DFT results

## HfO2 (001) [P42/nmc] on top of MgAl2O4 (100) [Fd-3m]
r²SCAN+rVV10 results
minimum atom–atom distance between film and substrate: 1.80 Å

## R-3m Y2C(0001) on R-3c RhF3(0001)
r²SCAN+rVV10 results
minimum atom–atom distance between film and substrate: 2.15 Å
interface dipole (ID): -2.77 eV

## V3Ge (100) [Pm-3n] on top of Nd2O3 (0001) [P-3m1], fit 2
r²SCAN+rVV10 results
minimum atom–atom distance between film and substrate: 1.85 Å
interface dipole (ID): 1.43 eV

## TaS2 (0001) [P63/mmc] on top of MoTe2 (0001) [P63/mmc]
r²SCAN+rVV10 results
minimum atom–atom distance between film and substrate: 3.52 Å
interface dipole (ID): 1.31 eV